Simulation summary

r2SCAN meta-GGA run on H at an interstitial site in low-density amorphous InGaZnO4, ρ = 5.24 g cm⁻³, charge +1, H bonded to an O whose Zn neighbours lie at 2.00, 2.06, 2.11 Å, next O at 1.75 Å from the H (remark: a learned potential made the glass; this method's wavenumbers just missed their lab check) finished: harmonic O-H stretching frequency = 3266 cm-1, r(O–H) = 0.988 angstrom, net Bader charge of H = 0.61 e